With GGA-PBEsol, we obtain for interstitial C in wurtzite AlN (space group P63mc) (charge -2) (remark: from a small supercell, whose images affect the defect strongly) a C–Al distance (4th nearest Al atom) of 2.02 Å and a bond-stretching force constant k between C and its 4th closest Al atom of 5.7 eV/Å².

Calculations on the C_P defect in zinc-blende AlP (in the q = -1 charge state) with r2SCAN meta-GGA yield a nearest-neighbor C–Al distance (4 Al atoms) of 2.00 Å and a radial force constant k_r between C and each of its 4 nearest Al neighbours of 7.5 eV/Å².